Computed values

B2Br3I3 in Pm, at 4 GPa; vdW-DF3-opt1; calculated smallest direct gap: 2.299 eV